{"compound": "m-zirconia", "system": "Li_Zr center, in its lowest form at each charge", "method": "HSE", "remark": "not checked against measurements", "relaxation volume (charge -1, Fermi level at the valence band top) [Å³]": 0.2, "relaxation volume (charge -1, Fermi level at the conduction band bottom) [Å³]": 0.7, "slope of the formation energy with tensile biaxial strain in the (001) plane (charge -1, Fermi level at the valence band top) [meV/%]": -26, "slope of the formation energy with tensile strain under uniaxial stress along [100] (charge -1, Fermi level at the valence band top) [meV/%]": -79}
{"compound": "zinc blende GaN co-doped with 16.7% Mg and 16.7% Si on the cation sites", "system": "stress-free, one quasi-random Ga32Mg8Si8N48 cell", "method": "LDA", "remark": "not checked against measurements", "lattice constant a [Å]": 4.431}
{"compound": "Si(111):Cl, one Cl on each top Si atom, after substituting F for 7.8 Cl per nm²", "system": "reaction Cl(surface) + 1/2 F2(g) → F(surface) + 1/2 Cl2(g), 1.15 nm² cell", "method": "rev-vdW-DF2//r2SCAN+rVV10", "remark": "r2SCAN+rVV10 missed its lab check on metals", "mean reaction energy (from zero up to this coverage) [eV]": -1.97}
{"compound": "tetragonal P42/nmc phase of HfO2 with La (6.25% of cation sites) and Y (6.25% of cation sites), charge-balanced by vacancies on 3.12% of the O sublattice", "system": "stress-free, one quasi-random Hf28La2Y2O62 cell", "method": "GGA-PBEsol", "remark": "not checked against measurements; the tetragonal cell is distorted, and is tetragonal only on average", "mean optical permittivity": 5.07}
{"compound": "an isolated pair of neutral Ga and Au atoms", "system": "lowest electronic state found, spin-unrestricted", "method": "scalar-relativistic r2SCAN", "net number of unpaired spins (0.8 Å apart)": 2, "net number of unpaired spins (0.9 Å apart)": 2, "net number of unpaired spins (1 Å apart)": 2, "net number of unpaired spins (1.1 Å apart)": 2, "net number of unpaired spins (1.2 Å apart)": 2, "net number of unpaired spins (1.3 Å apart)": 0.00}
{"compound": "ZrO2 in the tetragonal P42/nmc structure with Cd replacing 9.38% of the cations, charge-balanced by vacancies on 4.69% of the O sites", "system": "stress-free, one quasi-random Zr29Cd3O61 cell", "method": "r2SCAN+rVV10", "remark": "the tetragonal cell is distorted, and is tetragonal only on average", "mean Born effective charge of Cd [e]": 2.57, "mean Born effective charge of Zr [e]": 5.38, "mean Born effective charge of O [e]": -2.68}
{"compound": "gaseous Ir(C5Me5)⁻", "system": "quartet, anion of: (pentamethylcyclopentadienyl)iridium", "method": "ωB97X-D3(BJ)", "Ir-C distance (center to ligand) [Å]": 2.239}
{"compound": "amorphous indium gallium zinc oxide with an atomic ratio of In:Ga:Zn = 2:3:1", "system": "O atom (bonded to 2 Ga; 2.65 Å from the defect) at interstitial H (charge -1; as H on metal; nearest metals Ga at 1.5 Å, Ga at 1.9 Å, Ga at 3.1 Å, Ga at 3.6 Å and In at 3.8 Å)", "method": "HSE06 on r2SCAN geometries", "remark": "such values missed their lab check; a learned potential made the glass; usually not the lowest form at this charge; includes a lasting rearrangement of the glass", "quadrupole coupling C_Q of ¹⁷O [MHz]": -5.46}
{"compound": "amorphous In-Ga-Zn oxide (In:Ga:Zn = 5:1:6)", "system": "O atom (bonded to 3 In; 3.25 Å from the defect) at interstitial H (charge -1; as H on metal; nearest metals Zn at 1.7 Å, Zn at 1.7 Å, Ga at 2.8 Å, Zn at 3.0 Å and In at 3.1 Å)", "method": "r²SCAN", "remark": "not checked against measurements; a learned potential made the glass; usually not the lowest form at this charge; without the cell's charged background, about 0.2 eV higher per unit of positive charge; with the core hole its sign may differ", "initial-state O 1s binding-energy shift (relative to its element's mean in the defect-free film) [eV]": -0.27, "initial-state O 1s binding-energy shift (relative to the same atom without the defect) [eV]": -0.23}
{"compound": "amorphous indium gallium zinc oxide with an atomic ratio of In:Ga:Zn = 1:1:2", "system": "nearest metal to an H on metal at an O vacancy holding one H (charge +1)", "method": "HSE06 ΔSCF on r2SCAN geometries", "remark": "not checked against measurements; a learned potential made the glass; without the cell's charged background, about 0.2 eV higher per unit of positive charge; some sites include a lasting rearrangement of the glass", "core-level Ga 2p binding-energy shift (relative to its element's mean in the defect-free film, mean over 5 sites where that is Ga) [eV]": 0.32, "core-level Ga 2p binding-energy shift (relative to its element's mean in the defect-free film, lowest of 5 sites where that is Ga) [eV]": 0.02, "core-level Ga 2p binding-energy shift (relative to its element's mean in the defect-free film, highest of 5 sites where that is Ga) [eV]": 0.66, "core-level Zn 2p binding-energy shift (relative to its element's mean in the defect-free film, mean over 9 sites where that is Zn) [eV]": 0.30, "core-level Zn 2p binding-energy shift (relative to its element's mean in the defect-free film, lowest of 9 sites where that is Zn) [eV]": -0.30, "core-level Zn 2p binding-energy shift (relative to its element's mean in the defect-free film, highest of 9 sites where that is Zn) [eV]": 0.58}
{"compound": "wurtzite Al0.67Sc0.33N alloyed with Zn at 8.33% of the metal sites and O at 8.33% of the non-metal sites", "system": "stress-free, one quasi-random Al28Sc16Zn4N44O4 cell", "method": "GGA-PBEsol", "remark": "not checked against measurements", "lattice constant a [Å]": 3.291, "lattice constant c [Å]": 4.919}
{"compound": "diamond (carbon)", "system": "Sb_C center, charge +1, no free-carrier scattering", "method": "HSE06 (partly with r2SCAN force constants) + T-matrix and Boltzmann transport", "remark": "the same calculation in r2SCAN missed its lab check on dopants that give free carriers; from a small supercell, whose images affect the defect strongly", "threshold defect concentration (lowering the lattice thermal conductivity at 300 K by 10%) [cm⁻³]": 1e+18, "threshold defect concentration (lowering the lattice thermal conductivity at 300 K by 50%) [cm⁻³]": 1.6e+19}
{"compound": "gas-phase dissociative ionization e⁻ + TiCpBr → TiBr⁺ + Cp + 2 e⁻", "method": "r2SCAN-D4//ωB97X-D3(BJ)", "remark": "not checked against measurements; an electronic state is unsure", "thermochemical threshold energy at 0 K [eV]": 11.49}
{"compound": "surface reaction TiCl4* + AlH3* → AlH3Cl* + TiCl3* on the Al-terminated γ-TiAl(110) surface", "method": "harmonic transition-state theory on rev-vdW-DF2", "remark": "this method missed its lab check on barriers", "log10 of the forward rate constant in s⁻¹ (200 °C, per site at unit coverages)": 7.8, "log10 of the forward rate constant in s⁻¹ (300 °C, per site at unit coverages)": 8.6, "log10 of the forward rate constant in s⁻¹ (400 °C, per site at unit coverages)": 9.2}
{"compound": "lanthanum-doped Al0.67Sc0.33N, hexagonal BN-like polymorph with planarity enforced, 2.08% cation-site doping", "system": "stress-free, one quasi-random Al31Sc16LaN48 cell", "method": "LDA", "remark": "not checked against measurements", "lattice constant a [Å]": 3.431, "lattice constant c [Å]": 4.257}
{"compound": "Cl-passivated Ge(111)", "system": "reaction SiH3(g) + Cl* → SiH3Cl(g) (abstraction by a radical) at a surface Ge atom, 1.25 nm² cell", "method": "RPBE//r2SCAN+rVV10", "remark": "r2SCAN+rVV10 missed its lab check on barriers", "activation barrier (from the adsorbed state) [eV]": 0.08, "transition-state energy (relative to the separated reactants) [eV]": 0.15}